Simulation summary

According to rev-vdW-DF2, cyclic C(CH3)CH2CH2CHCHCH adsorbed on the Mo(110) surface has a zero-point energy change on adsorption of -0.11 eV, a net Bader charge on the adsorbate of -1.04 e, a work function change on adsorption (one adsorbate per 1.12 nm²) of -0.82 eV and a highest harmonic wavenumber of the adsorbate of 3049 cm-1.